{"formula": "Ni5GaP", "sg": "P4/mmm", "case": "biaxially strained by +1% in the (100) plane", "xc": "GGA-PBEsol", "average volume per atom [A^3/atom]": 11}
{"formula": "H4Hg2N2BrCl", "sg": "Pmm2", "case": "biaxially strained by +1.2% in the (001) plane", "xc": "PET-OMAD-S (machine-learned potential)", "average volume per atom [A^3/atom]": 16}
{"formula": "ScTi2N3", "sg": "P-3m1", "xc": "r²SCAN", "calculated E_gap [eV]": 0.0}
{"formula": "Sc4TiNi5", "sg": "P4/mmm", "xc": "GGA-PBEsol", "calculated E_gap [eV]": 0.0}
{"formula": "Ga2ScAlO6", "sg": "C2/m", "xc": "HSE", "calculated minimum direct band gap [eV]": 3.610, "direction-averaged hole mass mh (harmonic mean) [mₑ]": 1.200}
{"formula": "Ta2PdS6", "sg": "C2/m", "xc": "N12", "electronic DOS in a window of about ±0.2 eV centered on the Fermi energy [states/eV per atom]": 0.121}
{"formula": "413 MAX phase Ti4AlN3", "case": "shear strain of +1.8% between the [1-100] and [11-20] directions", "xc": "MACE-MPA-0 (machine-learned potential)", "strain-induced change in total energy [meV atom⁻¹]": 1.583, "tangential stress [GPa]": 2.489}
{"formula": "Y6P2SbAs3", "sg": "Cm", "xc": "GGA-PBEsol", "average volume per atom [A^3/atom]": 24}
{"formula": "LiFeHfSnO6", "sg": "R3", "case": "in the LiFeHfTiO6 lattice", "xc": "r²SCAN", "largest on-site spin moment [Bohr magnetons]": 4.047}
{"formula": "Mn3Pt2Fe3", "sg": "R-3m", "case": "P = 4.5 GPa", "xc": "GGA-PBEsol", "remark": "not the ground state", "length of lattice vector a [angstrom]": 4.105, "unit-cell edge length c [angstrom]": 20.30, "ρ_calc [g/cm3]": 12.15, "mean distance to the closest neighbouring atom [angstrom]": 2.512, "shortest Fe nearest-neighbour distance [angstrom]": 2.512, "maximum first-shell bond length around iron [angstrom]": 2.560}
{"formula": "MnGeBr4", "sg": "C2/m", "xc": "HSE", "calculated E_gap [eV]": 3.4}
{"formula": "BaAgGa3", "sg": "I4mm", "case": "shear strain of +2.25% between the [001] and [100] directions", "xc": "TM", "calculated E_gap [eV]": 0.0}